First-principles data

Within PBEsol, trigonal GaCsSbH (P3m1, trigonal) is found to have a bulk modulus of 28 GPa.
cubic PdAuZrMg (F4̄3m, cubic) was studied in PET-OMat-S (machine-learned potential), where its volume equals 18.4 Å³ per atom.
Within PBEsol, Sr2Ag (Pnnm) is found to have a bulk modulus of 19 GPa.
Within BEEF-vdW, tetragonal Hf₂Si (I4/mcm, tetragonal) (remark: without LO-TO splitting) is found to have a top optical phonon of 343 cm⁻¹.
Within MACE-MPA-0+D3(BJ) (machine-learned potential), AgIn2S3I (Cm) (remark: without LO-TO splitting) is found to have a top optical phonon of 315 cm⁻¹.
Within LDA, Rb2MgH4 (I4/mmm) is found to have a lowest optical phonon at the zone centre (negative if imaginary) of 81.33 cm⁻¹, a mean electronic relative permittivity of 3.569, a long-wavelength refractive index (mean over directions) of 1.889 and a birefringence (extraordinary less ordinary index) of -0.044.
Within HSE06, BaSrPb4Te6 (C2/m) is found to have a calculated band gap of 1.80 eV.
1T-HfS2 (P-3m1) (+1% biaxial strain in the (0001) plane) was studied in LDA, where its volume equals 20.8 Å³ per atom.
MgCdSn2P4 (I-4) was studied in PBEsol (remark: doubtful), where its static permittivity equals 13.5.
Pb2CrSbO6 (C2/m) was studied in PBEsol, where its density equals 9.160 g/cm³, its mean distance to the nearest neighbour equals 2.106 Å, its lattice constant a equals 9.675 Å, its lattice constant b equals 5.586 Å, its lattice constant c equals 5.648 Å and its β of the conventional cell equals 125.6 °.
monoclinic ordered In₀.₅Ga₀.₅Al₂NAs₂ (Cm, monoclinic) was studied in PBEsol (remark: doubtful: it relaxed to a cell whose proportions differ from the given one's by over 8%), where its calculated band gap equals 0.00 eV.
rhombohedral Zn₂MgS₃ (R3m, rhombohedral) was studied in r²SCAN, where its energy of formation equals -1.19 eV per atom.
cubic Hf₃Sb (Pm3̄n, cubic) (on the lattice of Ti3Sb) was studied in r²SCAN, where its mean distance to the nearest neighbour equals 2.677 Å and its mean distance from the Hf site to its 14 nearest neighbours equals 3.022 Å.
LiCu3TiS4 (P-43m) was studied in rev-vdW-DF2, where its energy of formation equals -0.93 eV per atom.
Within r²SCAN, Pb2Zn2S3Se (R3m) is found to have an energy of formation of -0.65 eV per atom.
monoclinic HgAu₂GeS₂Se₂ (C2, monoclinic) was studied in LDA, where its energy of formation equals -0.14 eV per atom.